{"formula": "monoclinic HfO₂", "sg": "P2₁/c, monoclinic", "case": "Si substituting for Hf complexed with F at an interstitial site", "xc": "r2SCAN", "remark": "Si_Hf–F_i can rearrange into a lower defect", "metastable (1-/2-) defect level above the top of the valence band [eV]": 4.48}